DFT results

## SiC (P3, trigonal)
r²SCAN results
crystal density: 3.18 g/cc
energy relative to the most stable decomposition products: 61 meV/atom
E_coh: 6.38 eV per atom
observed: SiC (phase not stated): density = 3200 kg/m³, or 3.2 g/cm³ (filament), cohesive energy = 283 kcal/mol (heat of vaporization)

## Ir6InSn2B3 (P-62m, hexagonal)
r²SCAN results
magnetic moment: 0.0 Bohr magnetons per atom

## Y3Sc7O14 (Amm2)
r²SCAN results
G: 100 GPa
Young's modulus E: 254 GPa

## Sr2AlSbO6 (Fm-3m, cubic)
r²SCAN results
crystal density: 5.94 g/cc
energy relative to the most stable decomposition products: -28 meV/atom
E_coh: 5.46 eV per atom

## RbTcO4 (Pbcn, orthorhombic)
r²SCAN+rVV10 results
crystal density: 3.62 g/cc
energy relative to the most stable decomposition products: 21 meV/atom
E_coh: 4.99 eV per atom

## (111)-oriented Ni2ZrSn surface (Fm-3m, cubic), no spin
r²SCAN results
work function Φ: 4.7 eV

## HfPo2 (P63mc, hexagonal)
r²SCAN+D4 results
magnetic moment: 0.0 Bohr magnetons per atom

## CaNdNi4P4 (P4/mmm, tetragonal)
r²SCAN results
E_form: -1.0 eV per atom